## CoCu5Sn6 (R-3), (11-20) surface, 7.0 Å film
DFT (LDA) results
work function φ: 4.48 eV

## HfTaSnSe6 (Cm), two-dimensional (2D) nanosheet, 1L
r2SCAN+D3(BJ) results
remark: doubtful
work function φ: 5.34 eV

## Mn2Co3Al (Cmmm), (010) facet, slab thickness = 11.9 Å
DFT (LDA) results
work function φ: 4.92 eV

## YWO4 (Cmmm), (010) surface, 6.9 Å film
DFT-PBEsol results
work function φ: 3.87 eV

## NiCuAl (Cmcm), (001) surface, 9.5 Å film
DFT (LDA) results
work function φ: 4.91 eV

## V5Mo7 (C2/m), (100) surface, 12.9 Å film
DFT (r2SCAN) results
work function φ: 4.62 eV

## NbNiSi (Pnma), (001) facet, slab thickness = 7.0 Å
DFT-PBEsol results
work function φ: 4.24 eV

## Pt3Au (Pmmm), (110) facet, slab thickness = 9.1 Å
TASK results
work function φ: 5.38 eV